Y_Al near the a-Al₂O₃/a-InGa₃Zn₂O₈ interface (5-coordinated site (all O) in amorphous InGa₃Zn₂O₈, 0.2 Å away from interface 1) was studied in r²SCAN (remark: one site in one model; shallow levels aren't counted), where its stable charge state q for any EF in the a-InGa₃Zn₂O₈ gap equals 0.00 e.